First-principles data

According to rev-vdW-DF2, SO2 [Aea2] has an electron effective mass of 2.51 m_e.